Crystal  System  Functional  Remark  Result
HCOOH* → CHOH* + O* on Mo(321) precovered with 3.6 N(CH₃)₂/nm²  1.11 nm² surface supercell  RPBE//rev-vdW-DF2  -  E_a from the adsorbed reactant 0.40 eV; coverage-induced shift of the transition-state energy from its clean-surface value, both relative to the gas phase 0.46 eV
AlHCl₂* → AlCl₂* + H*, Al/Cu-terminated θ-CuAl₂(101)  -  rev-vdW-DF2  this method missed its lab check  E_a from the adsorbed reactant 0.19 eV; E_TS relative to the gas-phase reactant -1.24 eV
the reaction RhH(CO)4* → RhH(CO)3* + CO* on Rh(111) precovered with 9.9 H per nm²  1.01 nm² cell  RPBE//rev-vdW-DF2  an adsorbed state may be short-lived; it may split as it lands; the top lies below the separated reactants or products  E_a from the adsorbed reactant -0.01 eV
H loss from adsorbed Ni(CH₂CHCH₂)₂ to give Ni(CH₂CHCH₂)(CH₂CHCH)* and H* on Al/Ni-terminated NiAl(110) with 12.8 atoms/nm² of predeposited Al  0.94 nm² surface supercell  RPBE//rev-vdW-DF2  the surface itself rearranges  E_a from the adsorbed reactant 0.99 eV; E_TS relative to the gas-phase reactant 0.15 eV
CH₄(ads) → CH₃(ads) + H(ads) on Si-terminated CoSi₂(111) at a CH₃ precoverage of 5.4 nm⁻²  1.12 nm² surface supercell  rev-vdW-DF2  this method missed its lab check on clean surfaces' barriers; the surface itself rearranges  E_a from the adsorbed reactant 1.38 eV; E_TS relative to the gas-phase reactant 1.22 eV; coverage-induced shift of the transition-state energy from its clean-surface value, both relative to the gas phase 0.07 eV
conversion of adsorbed N₂O to adsorbed NO plus adsorbed nitrogen on Ru(0001) covered beforehand by 0.6 p-cymene per nm²  1.59 nm² cell, cymene: p-cymene  rev-vdW-DF2  this method missed its lab check on clean surfaces' barriers  E_a from the adsorbed reactant 0.08 eV; reverse activation barrier from the separately adsorbed products 2.34 eV
reaction Hf(CH3O)(MeCp)2(NH)* → Hf(CH3OH)(MeCp)2N* on Hf/N-terminated HfN(100)  -  r²SCAN+rVV10//rev-vdW-DF2  the same calculation in rev-vdW-DF2 missed its lab check  E_a from the adsorbed reactant 2.75 eV
reaction Ir(EtCp)(cod)* → Ir(cyclo[CCH2CH2CHCHCH2CH2CH])(EtCp)* + H* on Ir(211)  cod: 1,5-cyclooctadiene  r²SCAN+rVV10//rev-vdW-DF2  the same calculation in rev-vdW-DF2 missed its lab check; an adsorbate's ring lies on the surface, and has nearly left its metal  E_a from the adsorbed reactant 0.27 eV
*AlH₃Cl → *AlH₃ + *Cl on Ni₂Al₃(101̄1) (Al-terminated)  -  r²SCAN+rVV10//rev-vdW-DF2  the same calculation in rev-vdW-DF2 missed its lab check  E_a from the adsorbed reactant 0.37 eV
the reaction Ru(C6H6)(chd)* → Ru(chd)* + C6H6* on Al-terminated RuAl(100) precovered with 22.3 Ru per nm²  1.61 nm² cell, chd: 1,3-cyclohexadiene  rev-vdW-DF2  this method missed its lab check on clean surfaces' barriers; the surface itself rearranges; an adsorbate's ring lies on the surface, and has nearly left its metal; it may split as it lands; the saddle has no imaginary mode on a rigid slab; the program warned about an electronic state; the search may have missed a lower arrangement of the layer; an earlier saddle may be higher  E_a from the adsorbed reactant 0.18 eV
dissociation of adsorbed CH₃CHCHC into adsorbed CH₂CHCHC and H on Pt(111)  -  optB88-vdW//rev-vdW-DF2  the same calculation in rev-vdW-DF2 missed its lab check; the barrier may be too low, as DFT didn't follow the whole path  E_a from the adsorbed reactant 0.74 eV